Calculated properties

- Co(SO4)F [P-1]: GW (G0W0@r2SCAN) calculated band gap Eg 1.92 eV
- monoclinic VBO3 [P21/m]: HSE calculated band gap Eg 3.01 eV
- tetragonal intermetallic La5Ni2Ag [I4/mcm]: r²SCAN calculated band gap Eg 0.00 eV
- monoclinic C14H20CoSi2 [P21]: HSE calculated band gap Eg 2.33 eV
- monoclinic Ag2HgGeTe3Se [Cm]: HSE calculated band gap Eg 0.52 eV
- Tl2ErF5 [Immm]: HSE (remark: 4f levels left out) calculated band gap Eg 4.88 eV
- tetragonal thallium indium iodide Tl4InI5 [I4/m]: HSE calculated band gap Eg 2.21 eV
- Ca4Al6O12S [I-43m]: GW (G0W0@r2SCAN) calculated band gap Eg 6.28 eV
- tetragonal sodium europium chromium oxide NaEuCr2O8 [I-4]: r²SCAN calculated band gap Eg 0.33 eV
- rhombohedral Li10Se4S [R-3m]: HSE calculated band gap Eg 3.82 eV
- monoclinic sodium uranium neptunium sulfide Na3U2NpS6 [C2/m]: HSE calculated band gap Eg 0.36 eV
- tetragonal silver zinc aluminum telluride AgZn2AlTe4 [I-42m]: HSE calculated band gap Eg 2.08 eV